Simulation summary

PBE+D3(BJ) gives monoclinic LuYCl₆ (C2) (ε = +1% along [100], all other strain components zero) an average distance from each atom to its closest neighbor of 2.603 Å, a shortest Cl–neighbor distance in the first coordination shell of 2.596 Å and a first-shell Cl bond distance (max.) of 2.650 Å.